DFT results

With DD-PBE0 on HSE06 geometries, we obtain for a manganese–indium defect pair (Mn(Ga)–In(Ga)) in wurtzite gallium nitride (space group P6₃mc, No. 186) (charge +2, spin 1, about C1 symmetry, nucleus: Ga with 4 N at 1.92 to 2.05 Å, 3.21 Å from the atom with the most spin) (remark: the isotropic part lacks core polarization) a ⁶⁹Ga isotropic hyperfine coupling of 23.9 MHz and a dipolar hyperfine coupling T(⁶⁹Ga) (A∥ = A_iso + 2T) of 2.02 MHz.